Simulation summary

r2SCAN+rVV10 predicts that YAcSe3 (space group Cmcm) has a calculated least direct gap of 1.49 eV.